Simulation summary

polar orthorhombic (Pca21) HfO2 with Sr on 3.12% of the cation sites and compensating vacancies on 1.56% of the O sites, (111) film at 0% biaxial strain, one quasi-random Hf31SrO63 cell, single domain, axis 1 the long one and 3 along the polarization as counted from fluorite by r2SCAN+rVV10 (remark: not checked against measurements) => elastic constant C11 390 GPa, elastic constant C22 390 GPa, elastic constant C33 387 GPa, elastic constant C23 126 GPa, elastic constant C13 116 GPa, elastic constant C12 149 GPa
polar Pca2₁ HfO₂ with anion-site N at 3.12% and charge-compensating O vacancies at 1.56% of the O sites, (111) film, ε_biaxial = 0%, Hf₃₂O₆₁N₂ per cell, monodomain, long axis ∥ x_1, P (vs. fluorite) along +x_3 by r2SCAN+rVV10 (remark: not checked against measurements) => elastic constant C11 407 GPa, elastic constant C22 411 GPa, elastic constant C33 415 GPa, elastic constant C23 137 GPa, elastic constant C13 121 GPa, elastic constant C12 157 GPa